Simulation summary

Ce₂Pt₄Si₂P (Cm, #8); r2SCAN; volume 19 Å³/atom
Cs₂RbVO₄ (P2₁/m, #11); r2SCAN; electrons per atom (filled shells, Cs 5p) 5.9; band centre from the valence band top (filled shells, Cs 5p) -6.88 eV; electrons per atom (filled shells, Rb 4p) 6.0; band centre from the valence band top (filled shells, Rb 4p) -9.33 eV; electrons per atom (filled shells, V 3d) 3.0; band centre from the valence band top (filled shells, V 3d) -2.27 eV
Ca2LaAg9 (R-3m); r2SCAN; plasma frequency 3.70 eV; rms Fermi velocity 4.47 ×10⁵ m/s; resistivity times mean free path 18.2 ×10⁻¹⁶ Ω m²; lowest plasma frequency 3.48 eV; highest plasma frequency 4.11 eV; resistivity times mean free path along best axis 15.9 ×10⁻¹⁶ Ω m²
SrOs₂F₁₁ (I4/mcm, #140); r2SCAN; nearest neighbours (Os–F) 1.85 Å; nearest neighbours (Sr–F) 2.53 Å
CdZrWO₆ (P4₂nm, #102); r2SCAN; hole mass (in the ab plane) 2.2 m_e; hole mass (along c) 2.8 m_e
Ba₃In₂Ga₂ (C2/m, #12); r2SCAN; colour CIELAB (L*) 73; colour CIELAB (a*) 2; colour CIELAB (b*) -2; colour CIELAB (C*) 3
LaRuIrGe2 (I-4m2), 193Ir Mössbauer spectrum; r2SCAN; isomer shift against Ir metal (Ir) -0.44 mm/s
Ba₂Pt₄In₃ (Cmce, #64); r2SCAN; energy of formation -0.7 eV/atom